| formula | case | theory | remark | Arrhenius activation energy of molecular desorption (250 °C) [eV] | log10 of the prefactor of molecular desorption in s⁻¹ (250 °C) | log10 of the rate constant of molecular desorption in s⁻¹ (150 °C) | log10 of the rate constant of molecular desorption in s⁻¹ (250 °C) |
|---|---|---|---|---|---|---|---|
| SiOCH, modeled as methylated amorphous SiO$_{2}$ with 2.8 Si-CH$_{3}$ and 1.4 OH per nm² | Co(CO)3(NO) adsorbed, 1.45 nm² cell | transition-state theory on r2SCAN+rVV10 | not checked against measurements; one patch of a glass that a learned potential made; the slab may have a lower form | 0.40 | 16.9 | 12.1 | 13.0 |